rhombohedral barium metatitanate, Hf$_\text{Ba}$ defect, with the pure elements as reservoirs by rev-vdW-DF2 with HSE06 band edges (remark: not checked against measurements) → E$_{form}$ (E$_{F}$ at midgap) -0.47 eV, defect charge state q (E$_{F}$ at midgap) 2 e
tetragonal PbTiO3 [P4mm], Zn on Pb's site, with the pure elements as reservoirs by r2SCAN with HSE06 band edges (remark: not checked against measurements) → E$_{form}$ (E$_{F}$ at midgap) 0.60 eV, defect charge state q (E$_{F}$ at midgap) 0.00 e